Simulation summary

We ran r2SCAN+U on SrZn2MnF8 (space group I-4) and found that its average Bader volume of Sr is 15.4 Å^3, its average Bader volume of Zn is 9.9 Å^3, its average Bader volume of Mn is 10.0 Å^3 and its average Bader volume of F is 13.7 Å^3.